Computed values

Compound, Space group, Functional, Magnetization M [μB per atom]
MnNi5In4, "P4/mmm, tetragonal", PBEsol+SOC, 0.4
C20H16Br4FeS8Se8, P-1, r2SCAN, 0.1